We ran GFN1-xTB (tight binding) on zinc-blende InP in F-43m (-1.5% uniaxial strain along [110], other dimensions held) and found that its strain energy is 2.017 meV per atom and its uniaxial normal stress (compression negative) is -1.641 GPa. We ran LDA on TiWN<sub>2</sub> in P4/mmm and found that its electronic density of states near the Fermi level (within about 0.2 eV) is 0.558 states/eV per atom and its Fermi-surface average of v<sub>F</sub> is 6.329 10⁵ m/s. We ran PBEsol on Bi<sub>3</sub>InN<sub>4</sub> in Pmmm and found that its electronic density of states near the Fermi level (within about 0.2 eV) is 0.099 states/eV per atom. We ran LDA on WMoTe<sub>4</sub> in Pmma (remark: doubtful) and found that its harmonic mean of the directional hole effective masses is 1.526 m_0. We ran PBE+U on RbGd<sub>3</sub>F<sub>10</sub> in Fm-3m and found that its calculated band gap on the k-point mesh, which may exceed the true gap (0 if below 0.1 eV) is 6.82 eV. When Sr<sub>2</sub>ZrTiO<sub>6</sub> in P4/mmm (using the Ba<sub>2</sub>ZrTiO<sub>6</sub> cell parameters) is calculated with HSE06, the calculated energy gap is 3.05 eV. We ran r²SCAN on Ba<sub>4</sub>PbSn<sub>5</sub>O<sub>15</sub> in P4/mmm and found that its formation energy per atom is -2.32 eV/atom. We ran LDA on Fe2Co3Ni3 in P-4m2 (+1% biaxial strain in the (001) plane) and found that its magnetic moment is 1.43 Bohr magnetons per atom.